Computed values

| formula | space group | system | functional | electron affinity [eV] | experiment |
|---|---|---|---|---|---|
| CuAgAs2Te2 | #31 | (100) slab, d_slab = 6.5 Å | DFT (PBE) | 3.98 | - |
| 3R-GaSe | - | ultrathin sheet, 1 layer | PBE+D3(BJ) | 3.80 | GaSe (phase not stated): electron affinity = 3.35 eV |